First-principles data

Formula & Case & Functional & Remark & Result \\
\hline
defect chalcopyrite zinc indium telluride & Zn$_{\mathrm{i}}$ diffusion, ion charge: 2, path: the easiest & r2SCAN+rVV10 on a learned potential's paths & - & migration barrier 1.75 eV \\
bulk 2H-tungsten(IV) sulfide & Ga$_{\mathrm{i}}$ diffusion, q = +1 & r²SCAN & r2SCAN's barrier changed by -0.15 eV from the smaller supercell to the larger, so it may not be converged in the cell's size & migration barrier (within the (0 0 1) plane) 1.44 eV \\
hexagonal boron nitride & Zn$_{\mathrm{i}}$ diffusion, q = +2 & r²SCAN & - & migration barrier (within the (0 0 1) plane) 0.31 eV \\
ordered zinc-blende In$_{0.5}$Ga$_{0.5}$As & Li$_{\mathrm{i}}$ diffusion, q = +1 & r²SCAN & - & migration barrier (within the (0 0 1) plane) 0.52 eV \\
hexagonal lanthanum sesquioxide & O-vacancy-assisted migration of O-site N, q = +1 & HSE & - & migration barrier (within the (0 0 1) plane) 0.65 eV; top of the highest hop in which the guest moves 0.59 eV \\
fluorite-type calcium difluoride & Ru$_{\mathrm{i}}$ diffusion, q = +1, unpaired electrons: 3 & HSE & 1 of the search's elastic bands or relaxations gave no result, which could hide a lower path; r2SCAN's barrier changed by -0.36 eV from the smaller supercell to the larger, so it may not be converged in the cell's size & migration barrier (in all three dimensions) 2.56 eV \\
elemental silicon (Si) & interstitial vanadium diffusion, q = 0, unpaired electrons: 1 & HSE & If the spin changes on the way, to 5 unpaired electrons, the barrier in r2SCAN could be as low as 1.18 eV; In HSE06 the form with 5 unpaired electrons is 0.09 eV lower, and its own barrier is 1.00 eV; If the spin changes on the way, to 3 unpaired electrons, the barrier in r2SCAN could be as low as 1.38 eV; If the spin changes on the way, to 3 unpaired electrons, the barrier in HSE06 could be as low as 1.12 eV & migration barrier (in all three dimensions) 1.50 eV \\
ordered zinc-blende Si$_{0.5}$Ge$_{0.5}$ & C$_{\mathrm{i}}$ diffusion, q = 0 & RPA+ on HSE06's orbitals & - & migration barrier (in all three dimensions) 0.79 eV \\